Computed values

ferroelectric orthorhombic hafnium oxide, defect pair of Hf-site Ti and H in an interstitial position, charge +2, spin 1/2, about C1 symmetry, nucleus: Hf with 7 O at 2.11 to 2.22 Å, 2.16 Å from the atom with the most spin by r2SCAN on HSE06 geometries (remark: hardly checked against measurements for such a metal; the electron may be partly the host's own; the isotropic part lacks core polarization) → A_iso(¹⁷⁷Hf) -14.1 MHz, axial part (A∥ − A_iso)/2 of the ¹⁷⁷Hf hyperfine tensor -0.45 MHz